{"compound": "monoclinic Sr₃LaBi₃", "space_group": "Cc, monoclinic", "method": "r²SCAN+rVV10", "ΔHf [eV/atom]": -1.2}
{"compound": "monoclinic KB₁₈N₁₈(N₃)", "space_group": "Pm, monoclinic", "method": "r²SCAN+rVV10", "volume per atom [Å³ per atom]": 10}
{"compound": "trigonal TiV₂C₃", "space_group": "P3̄m1, trigonal", "system": "spin-orbit: if heavy", "method": "isotropic Eliashberg theory in r²SCAN", "superconducting critical temperature Tc (isotropic Migdal–Eliashberg, r2SCAN, with any spin–orbit coupling correction) [K]": 13.6}
{"compound": "tetragonal Sc₂Cu₂In", "space_group": "P4/mbm, tetragonal", "method": "PBEsol, harmonic", "lowest zone-centre optic phonon wavenumber calculated with PBEsol (negative when imaginary) [cm-1]": 86, "PBEsol maximum zone-center phonon frequency without the nonanalytic term [cm-1]": 247, "lowest phonon frequency at cell-doubling q-points (PBEsol, negative if imaginary) [cm-1]": -46, "PBEsol minimum phonon frequency ω_min (negative if imaginary, otherwise set to 0) [cm-1]": -46, "upper edge of the PBEsol phonon spectrum [cm-1]": 249}
{"compound": "tetragonal V₂Fe₆Co", "space_group": "I4/mmm, tetragonal", "method": "r2SCAN", "max. atomic moment [μB]": 2.97, "magnetic polarization J [T]": 1.48, "spin polarization ratio at the Fermi energy (absolute value) [%]": 6}
{"compound": "tetragonal ZnIn₂SnP₄", "space_group": "P4̄2m, tetragonal", "method": "r²SCAN+rVV10", "modulus of elasticity in shear [GPa]": 38, "Young's modulus [GPa]": 97}
{"compound": "trigonal CsPrMgCd₂S₅", "space_group": "P3m1, trigonal", "method": "r2SCAN", "mass density [g/cm^3]": 4.12, "energy above the lowest-energy combination of other phases [meV atom⁻¹]": 35}
{"compound": "orthorhombic KTlTe", "space_group": "Pnma, orthorhombic", "system": "(2 1 0) surface", "method": "r²SCAN+rVV10", "remark": "perhaps lowered by a distortion", "surface formation energy [J m-2]": 0.3}